When CsAu [Pm-3m] (under uniaxial strain of -1.2% in the [001] direction) is calculated with DFT (PBEsol), the hole mass (harmonic mean over directions) is 0.135 m_e, the energy relative to the unstrained cell is 0.249 meV/atom and the uniaxial stress, positive in tension is -0.172 GPa.

When MgHg$_2$S$_3$ [I-4m2] is calculated with DFT (r2SCAN), the hole mass (harmonic mean over directions) is 0.295 m_e.

When rock-salt CaS [Fm-3m] ((001) plane strained biaxially by +1.5%, remaining dimensions unchanged) is calculated with DFT (PBEsol), the hole mass (harmonic mean over directions) is 0.483 m_e, the energy relative to the unstrained cell is 4.757 meV/atom and the mean in-plane stress, positive in tension is 2.202 GPa.

We ran DFT (PBE) on LiF [Fm-3m] (remark: doubtful) and found that its hole mass (harmonic mean over directions) is 2.385 m_e.

We ran DFT (LDA) on AlB$_2$P$_2$As [I-4m2] and found that its hole mass (harmonic mean over directions) is 0.280 m_e.

When wurtzite AlN [P6$_3$mc] (under uniaxial strain of +3% in the [1-100] direction) is calculated with DFT (LDA), the hole mass (harmonic mean over directions) is 0.666 m_e.

We ran DFT (PBEsol) on wurtzite AlP and found that its hole mass (harmonic mean over directions) is 0.445 m_e and its highest zone-centre vibration of the computed cell is 433.2 cm⁻¹.

We ran DFT (PBE) on CaCSe$_3$ [R-3c] (remark: doubtful) and found that its hole mass (harmonic mean over directions) is 1.116 m_e.